Relaxed structures from a DFT study of the reaction O-Ga(NMe2)2* + NH3 → O-Ga(NH2)(NMe2)* + HNMe2 (co-reactant's ligand exchange; following O-H* + Ga(NMe2)3 → O-Ga(NMe2)2* + HNMe2; the grafted Ga is bonded to one O and one OH of the surface) on α-cristobalite SiO2(101) with 4.9 single silanols per nm²

They can include metastable forms, forms that only their symmetry keeps from distorting, and reference structures, such as a clean host or a free molecule. Many lattices were held, and may come from another functional. Learned potentials proposed many of the starting structures, and made any amorphous part.

A slab (2 C, 1 Ga, 23 H, 2 N, 64 O and 32 Si atoms), relaxed in r2SCAN+rVV10 with the first 40 atoms held:
124
Lattice="12.8567 0 0 -2.0524 12.6918 0 0 0 25" pbc="T T F"
H 7.08 2.814 6
H 3.353 5.987 6
H -0.375 9.16 6
H 8.755 12.333 6
H 1.73 0.184 6.474
H 10.859 3.357 6.474
H 7.132 6.53 6.474
H 3.405 9.703 6.474
O 5.86 1.102 7.332
O 2.133 4.275 7.332
O 11.262 7.448 7.332
O 7.535 10.621 7.332
Si 6.589 2.542 7.355
Si 2.862 5.715 7.355
Si -0.866 8.888 7.355
Si 8.264 12.061 7.355
Si 2.254 0.295 7.843
O 9.267 0.518 7.774
Si 11.383 3.467 7.843
O 5.539 3.691 7.774
Si 7.656 6.64 7.843
O 1.812 6.864 7.774
Si 3.929 9.813 7.843
O 10.941 10.037 7.774
O 0 2.816 7.898
O 9.129 5.989 7.898
O 5.402 9.162 7.898
O 1.675 12.335 7.898
Si 5.232 0.017 8.345
O 2.383 1.84 8.29
Si 1.505 3.19 8.345
O 11.512 5.013 8.29
Si 10.634 6.363 8.345
O 7.785 8.186 8.29
Si 6.907 9.536 8.345
O 4.058 11.358 8.29
O 7.806 2.577 8.414
O 4.078 5.75 8.414
O 0.351 8.923 8.414
O 9.481 12.096 8.414
Si 1.645 8.063 8.845
Si 10.779 11.238 8.849
Si 9.107 1.721 8.852
O 10.409 2.675 8.866
Si 5.378 4.898 8.863
O 6.686 5.845 8.863
O 2.953 9.014 8.869
O -0.774 12.192 8.865
O 5.251 0.654 9.83
O 1.551 3.815 9.832
O 10.652 7.007 9.823
O 6.962 10.145 9.837
O 1.389 7.451 10.315
O 10.563 10.657 10.338
O 8.928 1.149 10.358
O 5.185 4.394 10.387
O 0.09 2.136 11.222
O 9.223 5.318 11.23
O 5.503 8.455 11.241
O 1.746 11.657 11.208
Si 4.566 0.385 11.266
Si 0.887 3.548 11.274
Si 9.995 6.744 11.269
Si 6.307 9.856 11.276
O 3.585 1.601 11.644
O -0.139 4.753 11.604
O 8.97 7.937 11.631
O 5.282 11.082 11.577
Si 1.907 7.651 11.831
Si 9.417 1.36 11.889
Si 5.642 4.581 11.936
Si 11.08 10.847 11.86
O 3.374 7.006 11.995
O -0.314 10.197 12.037
O 7.122 3.968 12.144
O 10.885 0.755 12.152
O 2.067 9.214 12.191
O -1.642 12.411 12.244
O 9.481 2.916 12.299
Si 1.225 10.595 12.336
O 5.756 0.371 12.384
Si 12.447 1.101 12.371
O 2.019 3.541 12.428
Si 8.672 4.314 12.384
O 5.73 6.125 12.424
O 11.164 6.745 12.385
Si 4.862 7.497 12.398
O 7.436 9.887 12.432
Si -0.379 5.878 12.745
Si 5.054 12.245 12.656
O 8.362 0.537 12.824
Si 3.362 2.714 12.814
O 0.886 6.886 12.831
Si 8.792 9.059 12.794
O 10.027 10.098 12.827
O 4.616 3.737 12.853
O -0.163 1.782 13.833
O 8.881 5.015 13.841
O 4.936 8.326 13.784
O 1.463 11.219 13.782
H 5.133 10.561 14.142
O 4.735 11.452 14.105
H 0.745 1.721 14.167
O 3.069 2.033 14.246
H 9.794 5.073 14.158
O -0.715 5.157 14.167
H -0.384 4.258 14.29
H 8.384 7.464 14.296
O 8.68 8.38 14.256
H 4.165 8.681 14.341
H 3.73 1.431 14.685
H 1.375 8.742 14.91
Ga 2.837 11.269 14.963
N 3.241 9.511 15.532
N 4.776 0.282 15.73
C 2.086 8.63 15.73
H 2.414 7.582 15.752
H 5.676 0.652 16.019
H 5.019 10.08 16.532
H 4.189 0.299 16.559
H 4.555 8.389 16.743
H 1.559 8.831 16.675
C 4.164 9.41 16.666
H 3.685 9.658 17.625

A slab (2 C, 1 Ga, 23 H, 2 N, 64 O and 32 Si atoms), relaxed in r2SCAN+rVV10 with the first 40 atoms held:
124
Lattice="12.8567 0 0 -2.0524 12.6918 0 0 0 25" pbc="T T F"
H 7.08 2.814 6
H 3.353 5.987 6
H -0.375 9.16 6
H 8.755 12.333 6
H 1.73 0.184 6.474
H 10.859 3.357 6.474
H 7.132 6.53 6.474
H 3.405 9.703 6.474
O 5.86 1.102 7.332
O 2.133 4.275 7.332
O 11.262 7.448 7.332
O 7.535 10.621 7.332
Si 6.589 2.542 7.355
Si 2.862 5.715 7.355
Si -0.866 8.888 7.355
Si 8.264 12.061 7.355
Si 2.254 0.295 7.843
O 9.267 0.518 7.774
Si 11.383 3.467 7.843
O 5.539 3.691 7.774
Si 7.656 6.64 7.843
O 1.812 6.864 7.774
Si 3.929 9.813 7.843
O 10.941 10.037 7.774
O 0 2.816 7.898
O 9.129 5.989 7.898
O 5.402 9.162 7.898
O 1.675 12.335 7.898
Si 5.232 0.017 8.345
O 2.383 1.84 8.29
Si 1.505 3.19 8.345
O 11.512 5.013 8.29
Si 10.634 6.363 8.345
O 7.785 8.186 8.29
Si 6.907 9.536 8.345
O 4.058 11.358 8.29
O 7.806 2.577 8.414
O 4.078 5.75 8.414
O 0.351 8.923 8.414
O 9.481 12.096 8.414
Si 1.645 8.063 8.846
Si 10.779 11.238 8.849
Si 9.107 1.72 8.853
O 10.409 2.675 8.866
Si 5.378 4.898 8.863
O 6.686 5.845 8.863
O 2.954 9.014 8.869
O -0.774 12.192 8.865
O 5.253 0.654 9.829
O 1.548 3.818 9.831
O 10.649 7.004 9.825
O 6.969 10.146 9.834
O 1.39 7.456 10.319
O 10.56 10.656 10.336
O 8.928 1.149 10.36
O 5.183 4.401 10.391
O 0.078 2.148 11.223
O 9.217 5.32 11.24
O 5.509 8.454 11.234
O 1.738 11.665 11.21
Si 4.562 0.391 11.263
Si 0.881 3.557 11.272
Si 9.991 6.746 11.271
Si 6.308 9.859 11.27
O 3.587 1.614 11.632
O -0.14 4.767 11.599
O 8.967 7.942 11.629
O 5.277 11.082 11.557
Si 1.899 7.664 11.837
Si 9.409 1.358 11.894
Si 5.633 4.587 11.942
Si 11.074 10.853 11.859
O 3.367 7.02 12.008
O -0.321 10.203 12.039
O 10.879 0.762 12.161
O 7.112 3.976 12.156
O 2.06 9.227 12.195
O -1.648 12.419 12.236
O 9.464 2.914 12.306
Si 1.216 10.607 12.343
O 5.753 0.373 12.382
Si 12.443 1.108 12.372
O 2.013 3.548 12.425
Si 8.664 4.316 12.393
O 5.719 6.132 12.435
O 11.158 6.75 12.389
Si 4.859 7.507 12.391
O 7.43 9.891 12.43
Si 5.047 12.234 12.646
Si -0.382 5.885 12.745
O 8.355 0.527 12.823
Si 3.353 2.715 12.812
O 0.88 6.897 12.837
Si 8.788 9.063 12.793
O 10.02 10.107 12.826
O 4.605 3.743 12.859
O -0.156 1.785 13.834
O 4.937 8.383 13.756
O 1.447 11.236 13.786
O 8.876 5.013 13.851
H 5.045 10.505 14.095
O 4.712 11.426 14.08
H 0.757 1.727 14.158
O 3.064 2.017 14.232
H 9.789 5.069 14.168
O -0.718 5.157 14.164
H -0.38 4.261 14.287
H 8.4 7.461 14.294
O 8.676 8.384 14.254
H 4.184 8.586 14.374
H 3.714 1.36 14.649
Ga 2.831 11.351 14.956
H 6.562 1.198 15.088
N 3.151 9.596 15.57
N 4.707 0.383 15.688
H 2.267 9.101 15.652
C 5.901 1.182 15.956
H 5.606 2.219 16.16
H 3.604 9.524 16.476
H 0.851 12.504 16.624
C 3.8 0.403 16.84
H 6.478 0.823 16.821
H 3.476 1.433 17.037
H 4.262 0.014 17.76

A slab (2 C, 1 Ga, 23 H, 2 N, 64 O and 32 Si atoms), relaxed in r2SCAN+rVV10 with the first 40 atoms held:
124
Lattice="12.8567 0 0 -2.0524 12.6918 0 0 0 25" pbc="T T F"
H 7.08 2.814 6
H 3.353 5.987 6
H -0.375 9.16 6
H 8.755 12.333 6
H 1.73 0.184 6.474
H 10.859 3.357 6.474
H 7.132 6.53 6.474
H 3.405 9.703 6.474
O 5.86 1.102 7.332
O 2.133 4.275 7.332
O 11.262 7.448 7.332
O 7.535 10.621 7.332
Si 6.589 2.542 7.355
Si 2.862 5.715 7.355
Si -0.866 8.888 7.355
Si 8.264 12.061 7.355
Si 2.254 0.294 7.843
O 9.266 0.518 7.774
Si 11.383 3.467 7.843
O 5.539 3.691 7.774
Si 7.656 6.64 7.843
O 1.812 6.864 7.774
Si 3.929 9.813 7.843
O 10.942 10.037 7.774
O 0 2.816 7.898
O 9.129 5.989 7.898
O 5.402 9.162 7.898
O 1.675 12.335 7.898
Si 5.232 0.017 8.345
O 2.383 1.84 8.29
Si 1.505 3.19 8.345
O 11.512 5.013 8.29
Si 10.634 6.363 8.345
O 7.785 8.186 8.29
Si 6.907 9.536 8.345
O 4.058 11.358 8.29
O 7.806 2.577 8.414
O 4.078 5.75 8.414
O 0.351 8.923 8.414
O 9.48 12.096 8.414
Si 1.645 8.063 8.845
Si 10.78 11.238 8.849
Si 9.108 1.72 8.852
O 10.409 2.675 8.867
Si 5.378 4.897 8.862
O 6.685 5.846 8.864
O 2.953 9.015 8.869
O -0.774 12.193 8.866
O 5.253 0.654 9.83
O 1.552 3.818 9.831
O 10.645 7.006 9.825
O 6.96 10.148 9.836
O 1.395 7.449 10.316
O 10.566 10.656 10.337
O 8.931 1.144 10.356
O 5.184 4.387 10.384
O 0.085 2.147 11.222
O 9.214 5.333 11.249
O 5.497 8.465 11.246
O 1.746 11.662 11.213
Si 4.566 0.391 11.266
Si 0.886 3.556 11.273
Si 9.993 6.754 11.276
Si 6.303 9.864 11.276
O 3.586 1.608 11.641
O -0.136 4.763 11.604
O 8.975 7.954 11.639
O 5.28 11.092 11.581
Si 1.914 7.651 11.831
Si 9.422 1.363 11.885
Si 5.648 4.576 11.93
Si 11.086 10.855 11.858
O 3.379 7.005 12.002
O -0.311 10.199 12.041
O 7.123 3.953 12.14
O 10.888 0.753 12.152
O 2.075 9.216 12.186
O -1.632 12.42 12.231
O 9.491 2.92 12.282
Si 1.23 10.595 12.339
O 5.755 0.38 12.385
Si 12.449 1.105 12.368
O 2.018 3.545 12.428
Si 8.67 4.31 12.39
O 5.745 6.123 12.406
O 11.166 6.753 12.388
Si 4.871 7.491 12.399
O 7.432 9.898 12.431
Si -0.376 5.887 12.746
Si 5.055 12.258 12.656
O 8.365 0.548 12.823
Si 3.363 2.72 12.811
O 0.889 6.894 12.832
Si 8.794 9.081 12.798
O 10.031 10.117 12.83
O 4.616 3.744 12.853
O -0.16 1.777 13.834
O 4.963 8.292 13.799
O 1.469 11.209 13.788
O 8.861 4.982 13.859
O 4.738 11.473 14.111
H 0.75 1.72 14.165
O 3.071 2.037 14.242
H 9.77 5.092 14.169
O -0.708 5.167 14.17
H 5.154 10.592 14.163
H -0.376 4.269 14.293
O 8.697 8.423 14.271
H 4.199 8.681 14.347
H 8.225 7.588 14.355
H 3.733 1.438 14.679
H 1.423 8.714 14.906
Ga 2.846 11.265 14.964
N 3.279 9.509 15.525
N 4.761 0.268 15.746
C 2.135 8.614 15.727
H 2.477 7.571 15.751
H 5.642 0.631 16.097
H 4.121 0.275 16.537
H 5.047 10.104 16.529
H 4.606 8.405 16.739
H 1.607 8.812 16.671
C 4.201 9.422 16.661
H 3.716 9.664 17.619

A slab (2 C, 1 Ga, 23 H, 2 N, 64 O and 32 Si atoms), relaxed in r2SCAN+rVV10 with the first 40 atoms held:
124
Lattice="12.8567 0 0 -2.0524 12.6918 0 0 0 25" pbc="T T F"
H 7.08 2.814 6
H 3.353 5.987 6
H -0.375 9.16 6
H 8.755 12.333 6
H 1.73 0.184 6.474
H 10.859 3.357 6.474
H 7.132 6.53 6.474
H 3.405 9.703 6.474
O 5.86 1.102 7.332
O 2.133 4.275 7.332
O 11.262 7.448 7.332
O 7.535 10.621 7.332
Si 6.589 2.542 7.355
Si 2.862 5.715 7.355
Si -0.866 8.888 7.355
Si 8.264 12.061 7.355
Si 2.254 0.295 7.843
O 9.267 0.518 7.774
Si 11.383 3.467 7.843
O 5.539 3.691 7.774
Si 7.656 6.64 7.843
O 1.812 6.864 7.774
Si 3.929 9.813 7.843
O 10.941 10.037 7.774
O 0 2.816 7.898
O 9.129 5.989 7.898
O 5.402 9.162 7.898
O 1.675 12.335 7.898
Si 5.232 0.017 8.345
O 2.383 1.84 8.29
Si 1.505 3.19 8.345
O 11.512 5.013 8.29
Si 10.634 6.363 8.345
O 7.785 8.186 8.29
Si 6.907 9.536 8.345
O 4.058 11.358 8.29
O 7.806 2.577 8.414
O 4.078 5.75 8.414
O 0.351 8.923 8.414
O 9.481 12.096 8.414
Si 9.11 1.722 8.849
Si 5.379 4.89 8.849
Si 10.775 11.239 8.847
O 10.409 2.68 8.863
O 6.679 5.849 8.866
Si 1.651 8.067 8.853
O 2.954 9.02 8.868
O -0.772 12.186 8.869
O 5.264 0.613 9.846
O 1.539 3.834 9.823
O 10.685 7.013 9.818
O 6.887 10.174 9.833
O 8.948 1.153 10.347
O 5.19 4.281 10.334
O 10.511 10.666 10.333
O 1.461 7.499 10.359
O 0.152 2.104 11.224
O 9.202 5.34 11.184
Si 10 6.746 11.247
Si 4.629 0.376 11.31
Si 0.889 3.546 11.265
O 5.453 8.543 11.298
Si 6.252 9.959 11.303
O 1.763 11.663 11.31
O 3.607 1.597 11.617
O -0.164 4.722 11.614
O 8.98 7.946 11.583
O 5.268 11.168 11.704
Si 11.049 10.824 11.848
Si 9.438 1.385 11.874
Si 5.688 4.502 11.859
Si 1.927 7.664 11.899
O -0.34 10.166 11.948
O 10.905 0.756 12.122
O 7.164 3.898 12.101
O 3.404 7.061 12.143
O 9.583 2.958 12.233
O 5.804 6.078 12.187
Si 8.705 4.305 12.335
O -1.65 12.375 12.279
Si 12.459 1.085 12.37
O 2.054 3.592 12.389
O 11.153 6.733 12.386
Si 4.956 7.436 12.371
O 2.014 9.215 12.363
O 7.45 9.936 12.39
Si 1.157 10.609 12.379
O 5.765 0.404 12.453
Si 3.378 2.732 12.748
Si -0.392 5.857 12.746
Si 8.751 9.055 12.743
O 8.37 0.665 12.824
O 4.647 3.734 12.831
O 0.886 6.848 12.836
O 10.033 10.04 12.836
Si 5.084 12.309 12.864
O -0.155 1.787 13.824
O 8.91 5.027 13.788
O 5.165 7.999 13.888
O 1.243 11.189 13.877
H 0.757 1.748 14.152
O 3.026 2.033 14.179
H 9.806 4.963 14.152
O -0.735 5.148 14.174
H 8.677 7.372 14.215
H 6.077 8.189 14.154
O 8.42 8.302 14.151
H -0.413 4.246 14.298
H 3.495 1.218 14.39
O 5.048 11.753 14.354
H 4.405 11.098 14.751
H -1.15 10.246 14.932
H 3.948 9.1 14.975
H 11.373 8.511 15.054
Ga 1.686 9.95 15.139
N 3.492 9.856 15.492
C -1.068 9.378 15.587
N 0.312 9.158 15.974
H 0.099 7.107 16.442
H 11.161 9.559 16.47
H 3.702 9.704 16.473
C 0.491 8.038 16.877
H 1.55 7.883 17.099
H -0.034 8.211 17.827
